Computed values

Within PBEsol+D3(BJ), BeZnCd2SeTe3 [Amm2] is found to have a me* of 0.09 m₀.
Within r²SCAN, BaPbCdO2Br2 [Cm] is found to have a mean atomic volume of 24.8 Å3/atom.
Within GGA-PBEsol, GeGa2O4 [Ama2] is found to have a calculated band gap Eg of 3.30 eV.
Rh5Sn3 [Cmmm] was studied in N12, where its density of electronic states g(E) within roughly 0.2 eV on either side of the Fermi level equals 0.592 states/eV per atom.